Computed values

formula	case	theory	remark	result
reaction Ru(acac)2(CO)2* → Ru(acac)2(CO)* + CO* on Al-terminated RuAl(100) precovered with 1.9 CH3CH(CH2)CH3 per nm²	1.61 nm² cell, acac: acetylacetonate	rev-vdW-DF2	this method missed its lab check on clean surfaces' barriers; it binds differently on the clean surface	TS energy shift, covered minus clean surface, gas-referenced -1.28 eV
amorphous In-Ga oxide (In:Ga = 3:1)	O atom (bonded to 4 In at 2.11 to 2.22 Å), defect-free, quenched sample 7	HSE06 on r²SCAN geometries	such values missed their lab check; a learned potential made the glass	¹⁷O quadrupole coupling C_Q (eQV_zz/h) 1.02 MHz